| compound | system | functional | distance between the Cu–Cu neighbours stretched most by the load at 0% strain [Å] | largest void radius at 0% strain (measured to the nearest nucleus) [Å] |
|---|---|---|---|---|
| fcc Cu with interstitial B at its Σ5 (210)[001] symmetric tilt grain boundary | boron at an areal density of one atom per 0.14 nm² of interface, tensile loading normal to the interface at 0 K, transverse lattice held constant, 30-site bicrystal with a minimum width of 3.6 Å and interfaces 12 Å apart, strain based on the impurity-free bicrystal's length | DFT-r2SCAN | 2.44 | 1.8 |